Calculated properties

[rev-vdW-DF2//r2SCAN+rVV10] hydroxylated α-cristobalite SiO2(101) with 4.9 single silanols per nm², reaction O-SiH2(NEt2)* + H2O + H2O → O-SiH2(OH)* + HNEt2 + H2O (co-reactant's ligand exchange; following O-H* + SiH2(NEt2)2 → O-SiH2(NEt2)* + HNEt2; the grafted Si is bonded to one O of the surface), 1.63 nm² cell (remark: r2SCAN+rVV10 missed its lab check on barriers; a higher saddle may lie on the way): activation barrier relative to the adsorbed state = 1.01 eV, apparent barrier referenced to separated reactants = -0.07 eV, activation energy of the reverse reaction starting from an intermediate = 0.92 eV